Crystal, Case, Method, Remark, Result
H/Si(111) at 1 ML coverage (one H atop each surface Si), "band of the Si-Si stretch of Si bonded to three C and Si (mixed with the motion of the slab's own bonds; one mode per cell) at the reacting site after the step Si-H* + SiMe3(NMe2) → Si-SiMe3* + HNMe2, in-plane cell area of 1.2 nm²", PBEsol, "not checked against measurements; the product may have lower forms; less sure, as it couples to atoms that were held", "infrared intensity (per cell, field normal to the surface) 0.4 km/mol"
NH2-terminated α-cristobalite SiO2(101) (4.9 NH2/nm²), "band of the wag of NH2 bonded to Si (mixed with the Si-N stretch of NH2 bonded to Si; 2 modes per cell) at the reacting site after the step N-H* + HfCl4 → N-HfCl3* + HCl, in-plane cell area of 1.6 nm²", r²SCAN+rVV10, "not checked against measurements; one of several forms of this termination; the product may have lower forms; less sure, as it couples to atoms that were held", "infrared intensity (per cell, field normal to the surface) 12 km/mol"
hydroxylated monoclinic HfO2(-111) slab carrying 2.3 bridging and 2.3 terminal OH groups per square nanometer, "band of the skeletal bend at C bonded to Mo and O (mixed with the skeletal bend at Mo bonded to five C and O; skeletal bend at O bonded to C and Hf; the highest in wavenumber of 3 such; 2 modes per cell) at the reacting site after the step Mo(CO)6 → Mo(CO)5* + CO, in-plane cell area of 1.3 nm²", PBEsol, "not checked against measurements; the product may have lower forms; rough, from few k-points", "infrared intensity (per cell, summed over both in-plane directions) 36 km/mol"
β-Si3N4(0001) with NH2 and NH coverages of 6.0 and 6.0 nm⁻², "band of the rock of CH3 bonded to Si (the 2nd highest in wavenumber of 3 such; one mode per cell) at the reacting site after the step N-H* + SiMe3Cl → N-SiMe2Cl* + CH4, in-plane cell area of 1.5 nm²", PBEsol, not checked against measurements; the product may have lower forms, "infrared intensity (per cell, field normal to the surface) 9.6 km/mol"
fully passivated Ge(100)-2×1 with one OH on each dimer atom along one side of the row and one H on each along the other, "band of the bend of OH bonded to Ge (3 modes per cell) at the reacting site before the step O-H* + MoO2Cl2 → O-MoO2Cl* + HCl, in-plane cell area of 1.3 nm²", r²SCAN+rVV10, "not checked against measurements; this method's intensities are noisy on Si and Ge, and weak ones by twofold or more", "infrared intensity (per cell, field normal to the surface) 130 km/mol"